Simulation summary

compound & space group & case & method & remark & result \\
\hline
GeC & #156 & Sb atom occupying a Ge lattice site (site 5 of 5), 20% Sb & r2SCAN & - & total spin moment per cell 1 μB; highest spin moment of any atom 0.418 μB \\
Sn$_2$Pb$_3$Se$_5$S & #12 & - & optB88-vdW & doubtful: it includes the strain energy of another functional's geometry & formation energy per atom -0.5 eV/atom \\
CoPS (010) surface & #14 & 13.4 Å film & r2SCAN+rVV10 & - & E$_{surf}$ 1.8 J m-2 \\
Sr$_2$Zn$_7$In & #115 & - & PBEsol & - & DOS within ~0.4 eV of E$_F$ 0.479 states/eV per atom \\
Ni$_5$SnSe$_2$ & #139 & 2D sheet, 1 layer & HSE06 & doubtful: it includes the strain energy of another functional's geometry & formation energy per atom -0.3 eV/atom \\
Ti2CSb & R-3m & - & LDA+SOC & - & DOS within ~0.4 eV of E$_F$ 0.825 states/eV per atom \\
PdZn$_7$ & #225 & Al atom occupying a Zn lattice site (next to 12 Zn), 1 in 28 & r2SCAN+SOC & - & DOS within ~0.4 eV of E$_F$ 0.264 states/eV per atom \\
ordered Cd$_{0.25}$Zn$_{0.75}$S$_{0.75}$Se$_{0.25}$ (010) surface & #8 & 5.9 Å film & HSE06 & - & E$_{vac}$ − E$_{VBM}$ 6.7 eV \\
MnFe$_5$CoGe & #6 & - & r2SCAN & - & average distance from Fe to its 8 nearest neighbors 2.491 Å; average distance from Mn to its 8 nearest neighbors 2.523 Å \\
Mg3Cd2HgS6 & Cm & Ga substituting for Cd (site 2 of 2), 1 in 6 & r2SCAN & - & energy of substitution 1.1 eV \\
Cs2GeF2Cl4 & I4/mmm & (100) surface, 3.5 Å film & HSE06 & - & calculated band gap 5.1 eV \\
BaPtGa & P4/nmm & (100) surface, 9.3 Å film & HSE06 & - & DOS within ~0.2 eV of E$_F$ 0.514 states/eV per atom \\
CoPt$_3$Cu$_3$ & #160 & - & EAM (force field) & - & Hill shear modulus 49.24 GPa; VRH Young's modulus 135.0 GPa; elastic stiffness constant C$_{11}$ 254.0 GPa; elastic stiffness constant C$_{12}$ 140.2 GPa; elastic stiffness constant C$_{13}$ 127.2 GPa; elastic stiffness constant C$_{33}$ 267.6 GPa \\
BaAuFeF6 & C2 & - & B3LYP & - & highest spin moment of any atom 4.294 μB \\
AuInBi (11$\bar{2}$0) surface & #186 & 9.0 Å film & r2SCAN & - & work function Φ 3.8 eV \\
BaVNiAs2 & I-4m2 & (100) surface, 4.0 Å film & PBEsol & - & mean nearest-neighbour (NN) spacing 2.504 Å; slab thickness between the outermost nuclei 4.712 Å; shortest interatomic contact 2.318 Å \\
ordered Zr$_{0.5}$Ti$_{0.5}$IrCoZn & #115 & Ta atom occupying a Zr lattice site, 1 in 4 & HISS & - & DOS within ~0.4 eV of E$_F$ 0.281 states/eV per atom \\
MgLaPd4In2 & R-3m & Li substituting for Mg, 1 in 4 & PBEsol & - & DOS within ~0.4 eV of E$_F$ 0.497 states/eV per atom \\
VPd (100) surface & #62 & 13.8 Å film & PBEsol & doubtful & total magnetic moment per atom 0.1 μB/atom \\
LaPd$_6$In & #123 & neutral missing Pd atom (next to 2 In, 2 La and 8 Pd), 32-atom cell & HSE06 & - & calculated ε(lowest unoccupied) − ε(highest occupied) 0.000 eV \\
YZrBi (100) surface & #129 & 4.3 Å film & PBEsol & - & E$_{surf}$ 1.3 J m-2 \\
Pd$_3$In & #194 & neutral In-on-Pd antisite, 24-atom cell, Pd-rich & rVV10 & doubtful: it includes the strain energy of another functional's geometry & energy of formation 1.1 eV \\
Ru$_3$CuAl$_2$ (10$\bar{1}$0) surface & #164 & 7.3 Å film & HSE06 & doubtful: it includes the strain energy of another functional's geometry & E$_{surf}$ 2.1 J m-2 \\
Si2CGe & C2/m & - & PBEsol & - & DOS within ~0.2 eV of E$_F$ 0.119 states/eV per atom \\